Simulation summary

SrY$_3$S$_4$ in Cmmm, #65 was studied in r²SCAN, where its reflectivity at 450 nm equals 7 %, its reflectivity at 550 nm equals 60 %, its reflectivity at 633 nm equals 79 % and its reflectivity at 650 nm equals 81 %. Within r²SCAN, Mg$_3$IrPt$_2$In$_3$ in P$\bar{6}$2m, #189 is found to have a reflectivity at 450 nm of 52 %, a reflectivity at 550 nm of 60 %, a reflectivity at 633 nm of 69 % and a reflectivity at 650 nm of 70 %. Co2Ni2Ga in R-3m was studied in r²SCAN, where its reflectivity at 450 nm equals 54 %, its reflectivity at 550 nm equals 57 %, its reflectivity at 633 nm equals 62 % and its reflectivity at 650 nm equals 63 %. Within r²SCAN, CaNiPdP$_2$ in I$\bar{4}$m2, #119 is found to have a reflectivity at 450 nm of 40 %, a reflectivity at 550 nm of 42 %, a reflectivity at 633 nm of 41 % and a reflectivity at 650 nm of 40 %. Within r²SCAN, Rh$_2$Bi$_3$ in R$\bar{3}$c, #167 is found to have a reflectivity at 450 nm of 54 %, a reflectivity at 550 nm of 55 %, a reflectivity at 633 nm of 57 % and a reflectivity at 650 nm of 58 %. Within r²SCAN, TaV$_2$Al in P4/mmm, #123 is found to have a reflectivity at 450 nm of 48 %, a reflectivity at 550 nm of 55 %, a reflectivity at 633 nm of 54 % and a reflectivity at 650 nm of 54 %. Ag$_3$TeSe in R$\bar{3}$m, #166 was studied in r²SCAN+rVV10, where its reflectivity at 450 nm equals 31 %, its reflectivity at 550 nm equals 32 %, its reflectivity at 633 nm equals 44 % and its reflectivity at 650 nm equals 44 %. Within r²SCAN, LaPd$_4$Au$_2$ in I4/mmm, #139 is found to have a reflectivity at 450 nm of 49 %, a reflectivity at 550 nm of 52 %, a reflectivity at 633 nm of 55 % and a reflectivity at 650 nm of 55 %.